{"compound": "MgGeTe₂", "space_group": "R-3m", "method": "AM05", "remark": "without LO-TO splitting", "top optical phonon [cm⁻¹]": 216}
{"compound": "AcSBr", "space_group": "P4/nmm", "system": "+2.4% uniaxial strain along [001], other dimensions held", "method": "r2SCAN", "mean distance to the nearest neighbour [Å]": 3.122, "shortest distance from S to its first shell of neighbours [Å]": 2.983, "longest distance from S to its first shell of neighbours [Å]": 2.983}
{"compound": "ZrSe2", "space_group": "R-3m", "system": "at 4 GPa", "method": "r2SCAN+D3(BJ)", "lattice constant a [Å]": 3.719, "lattice constant c [Å]": 17.95, "density [g/cm³]": 5.772, "mean distance to the nearest neighbour [Å]": 2.663, "shortest distance from Zr to its first shell of neighbours [Å]": 2.663, "longest distance from Zr to its first shell of neighbours [Å]": 2.663, "measured": "ZrSe2 (P-3m1) at ambient pressure: density = 5.47 g/cm³"}
{"compound": "BaCa₃H₄N₄", "space_group": "I4mm", "method": "HSE06", "remark": "doubtful: it includes the strain energy of another functional's geometry", "energy of mixing from BaHN and CaHN in the I4mm structure [meV/atom]": 53.20}